Computed values

PBEsol on HSE06 geometries predicts that Ba on Hf's site next to interstitial Cu in monoclinic HfO2 (P21/c) (charge +1, spin 1, about C1 symmetry, nucleus: Cu with 4 O at 1.90 to 1.93 Å and 2 Hf at 2.55 to 2.56 Å, part of the defect and with the most spin) has an integrated spin magnetization in the atom's Voronoi volume of 0.504 electrons.

r²SCAN+rVV10 gives the band of the scissor of CH2 bonded to two C (mixed with the bend of CH bonded to two C and Ir; C-C stretch of CH bonded to two C and Ir; 3 modes per cell) at the reacting site after the step O-H* + Ir(MeCp)(chd) → O-Ir(chd)* + MeCpH (chd = 1,3-cyclohexadiene) on hydroxylated α-cristobalite SiO2(101) (single silanols, 4.9 OH/nm²) (1.6 nm² cell) (remark: the product may have lower forms) a contrib. of named motion to band of 44 %.